DFT results

Sc4P3N (Pm-3m) by WC (remark: doubtful: it includes the strain energy of another functional's geometry) -> ΔH_mix relative to ScN (Fm-3m) and ScP (Fm-3m) 268.6 meV/atom
Sc4PN3 (Pm-3m) by PBEsol (remark: doubtful: the cell and its end members may not have kept one structure) -> ΔH_mix relative to ScN (Fm-3m) and ScP (Fm-3m) 352.4 meV/atom